Simulation summary

Task: estimate the GGA-PBEsol result for CsRbI2 (P4/mmm).
Answer: Hill-averaged shear modulus GH 7.91 GPa, polycrystalline Young's modulus (Hill) 19.79 GPa, elastic tensor component C11 23.30 GPa, elastic tensor component C12 10.08 GPa and elastic tensor component C13 6.28 GPa

Task: estimate the PET-OMat-S (machine-learned potential) result for tetragonal Mo1 O6 Sr2 Ti1 (P4/mmm).
Answer: volume 12.8 A^3/atom

Task: estimate the LDA result for rhombohedral C4 Fe3 Ru1 (R3) ((11-20) in-plane biaxial strain of -2.25%) (remark: doubtful: the gap is so narrow that the bands may be inverted).
Answer: hole conductivity effective mass (directional harmonic mean) 2.266 m₀

Task: estimate the r²SCAN result for monoclinic O8 Si1 Y4 (C2/m) (at 1.5 GPa).
Answer: volume 13.5 A^3/atom

Q: What does SevenNet-0 (machine-learned potential) give for tetragonal Ag2 Pb1 S4 Zn1 (I-42m) (remark: without LO-TO splitting)?
A: The maximum zone-center phonon frequency (no LO-TO splitting) is 258 cm⁻¹.

Task: estimate the PET-OMat-S (machine-learned potential) result for monoclinic Cd5 Pb1 S6 (Cm).
Answer: Hill-averaged shear modulus GH 11.74 GPa, polycrystalline Young's modulus (Hill) 32.58 GPa, polycrystalline Poisson's ratio ν (Hill average) 0.388, polycrystalline longitudinal sound velocity 3.649 km s⁻¹, isotropic aggregate VS 1.562 km s⁻¹ and θD from elastic constants 173.8 K

Q: What does SevenNet-l3i5 (machine-learned potential) give for tetragonal Hf2 O9 Sn1 Sr3 (P4/mmm)?
A: The volume is 14.1 A^3/atom.

Q: What does GGA-PBE give for orthorhombic Bi1 Ge1 Ni2 (Amm2)?
A: The magnetic moment is 0.00 Bohr magnetons per atom.

Task: estimate the GGA-PBE result for Ruddlesden-Popper Eu2TiO4.
Answer: highest spin moment of any atom 6.580 μB

Task: estimate the PBE+U result for BiCrMn6O12 (Cm).
Answer: a 10.63 Å, b lattice parameter 7.700 Å, c-axis lattice parameter 7.448 Å and cell angle beta (conventional cell) 134.0 degrees

Task: estimate the r2SCAN0 result for rhombohedral ordered In0.4Ga0.6P (R3m).
Answer: calculated E_gap 2.57 eV
When In0.4Ga0.6P (alloy, F-43m) is measured, the band gap is 1.85 eV (approximate; 30-35 nm film made by In ion implantation of GaP(111) and annealing).

Q: What does MACE-MPA-0 (machine-learned potential) give for CaMgF4 (Cmmm)?
A: The volume is 14.0 A^3/atom.

Q: What does AM05 give for rhombohedral Bi1 Fe2 O6 Sc1 (R3) (without spin polarization)?
A: The mean density of states in a window of roughly ±0.2 eV centred on EF is 0.895 states/eV per atom.

Q: What does GGA-PBEsol give for tetragonal Ca1 Ge4 S5 (I4/mmm) (remark: doubtful: the gap is so narrow that the bands may be crossed or inverted)?
A: The calculated lowest direct band-gap energy E_dir is 0.133 eV.

Task: estimate the GGA-PBE result for tetragonal As1 Co1 V4 (P4/mcc).
Answer: a 5.758 Å and c-axis lattice parameter 4.880 Å

Q: What does mBJ give for tetragonal Al1 In1 N3 Sc1 (I4mm) (remark: doubtful)?
A: The electron effective mass m* is 0.47 m₀.

Q: What does GGA-PBE give for monoclinic ordered Ge0.25Si0.75O2 (C2) ((001) in-plane biaxial strain of +2.4%)?
A: The calculated lowest direct band-gap energy E_dir is 4.966 eV.

Task: estimate the PET-OMAD-S (machine-learned potential) result for monoclinic Al1 Ga1 N6 Sc4 (C2) (remark: without LO-TO splitting).
Answer: maximum zone-center phonon frequency (no LO-TO splitting) 671 cm⁻¹

Task: estimate the GFN1-xTB (tight binding) result for trigonal ordered AlP0.5As0.5 (P3m1) (uniaxial [11-20] strain of +0.5%).
Answer: strain energy Es 0.151 meV per atom and stress along the uniaxial loading direction (positive for tension) 0.447 GPa

Task: estimate the GGA-PBEsol result for In2GaP3 (I-4m2).
Answer: elastic tensor component C33 106.3 GPa, elastic tensor component C44 48.32 GPa, polycrystalline Poisson's ratio ν (Hill average) 0.279, empirical Vickers hardness estimate 5.609 GPa, polycrystalline longitudinal sound velocity 5.125 km s⁻¹ and isotropic aggregate VS 2.838 km s⁻¹

Task: estimate the GGA-PBEsol result for tetragonal O2 Se1 V2 (I41md) (at 4.5 GPa).
Answer: magnetic moment 0.09 Bohr magnetons per atom

Q: What does optB88-vdW give for orthorhombic Mo1 N4 Nb3 (Pmm2)?
A: The mean density of states in a window of roughly ±0.2 eV centred on EF is 0.273 states/eV per atom.

Task: estimate the GGA-PBEsol result for TiNbCr2C2 (P4mm).
Answer: mean density of states in a window of roughly ±0.2 eV centred on EF 0.425 states/eV per atom

Q: What does HSE06 give for a sheet of TiBr2 (+2.4% uniaxial strain along a shortest lattice vector)?
A: The valence band maximum below the vacuum level is 4.86 eV.